DFT results

r²SCAN+U run on double perovskite MnCoY2O6, temperature: 600 K finished: cubic anharmonic force as a percentage of the harmonic force at classical thermal displacements = 20, four-phonon share of heat-carrying phonon scattering in per cent = 10, tunnelling contribution as a percentage of thermal conductivity = 20